DFT results

formula & system & theory & remark & ΔE_rem (minimum over sites found, any ligands supplied by the surface) [eV] \\
\hline
Cl-substituted OH/Si(111) (one OH atop each outermost Si, 7.8 OH per nm² replaced) & removal of one surface atom as SiCl2(g), 1.15 nm² supercell & r²SCAN+rVV10 & not checked against measurements; an upper bound & 5.92 \\
initially bare 4H-SiC(11-20), after adsorbing 11.2 HCl per nm² & removal of one surface atom as CCl4(g), 1.07 nm² cell & r²SCAN+rVV10 & not checked against measurements; a rebuilt layer, which a real surface needn't reach; an upper bound & 8.92 \\
clean Al(111) surface after uptake of 7.3 I atoms/nm² & removal of one surface atom as AlI(g), 0.83 nm² supercell & r²SCAN+rVV10 & not checked against measurements; a rebuilt layer, which a real surface needn't reach; an upper bound & 2.43 \\
Ge(111), each top Ge atom capped by one Cl, after adsorption of 1.6 Cl nm⁻² & removal of one surface atom as GeCl(g), 1.25 nm² supercell & RPBE//r²SCAN+rVV10 & not checked against measurements; a rebuilt layer, which a real surface needn't reach; an upper bound & 2.23 \\
fluorinated wurtzite-phase ZnO(10-10) in a rearranged configuration with surface fluorine, at an adsorbed HF loading of 1.5/nm² & removal of one surface atom as H2O(g), 1.34 nm² supercell & r²SCAN+rVV10 & not checked against measurements; a rebuilt layer, which a real surface needn't reach; an upper bound & 1.98 \\
initially bare diamond(100), with symmetric dimers (2×1), after adsorbing 4.0 HF per nm² & removal of one surface atom as CF4(g), 1.01 nm² supercell & rev-vdW-DF2//r²SCAN+rVV10 & not checked against measurements; an upper bound; r2SCAN+rVV10's magnetism here may be an artefact & 13.10 \\
GaN(10-10) with one NH2 on each top Ga and one H on each top N, after adsorption of 6.1 HCl per nm² & removal of one surface atom as GaCl3(g), 0.99 nm² supercell & rev-vdW-DF2//r²SCAN+rVV10 & not checked against measurements; an upper bound & 3.44 \\
initially bare In0.5Ga0.5As(110), after adsorbing 16.5 Cl per nm² & removal of one surface atom as AsCl3(g), 1.46 nm² cell & RPBE//r²SCAN+rVV10 & not checked against measurements; a rebuilt layer, which a real surface needn't reach; an upper bound; the alloy is an ordered stand-in & 0.16 \\